DFT results

| formula | case | theory | remark | result |
|---|---|---|---|---|
| F* on N/Ti-terminated TiN(100) | - | rev-vdW-DF2 | - | d_min(F–Ti), adsorbate F to surface Ti 1.83 angstrom |
| TiF₄ adsorbed on the hydroxylated anatase TiO₂ (001) surface (4.7 terminal OH nm⁻²) | adsorbed without dissociation, 0.78/nm² | r2SCAN+rVV10 | partly dissociated, with a bond stretched by over 18%; the real surface's reconstruction is left out | d_min(F_ads-Ti_surf) 2.17 angstrom; d_min(Ti_ads-O_surf) 1.92 angstrom; minimum H-bond length, surface O-H···F (H···acceptor distance) 1.76 angstrom; largest change in Ti-F bond length on adsorption 0.388 angstrom |
| hexafluorobutadiene adsorbed on bare C54-TiSi2(001) | adsorbed without dissociation, 0.64/nm² | r2SCAN+rVV10 | the thin slab distorts; the surface is metastable, as it has a lower form; at best metastable, as a reacted form is lower in r2SCAN+rVV10 | d_min(F_ads-Ti_surf) 2.10 angstrom; d_min(C_ads-Si_surf) 2.00 angstrom; largest change in C-F bond length on adsorption 0.219 angstrom; largest change in C–C bond distance upon adsorption 0.189 angstrom |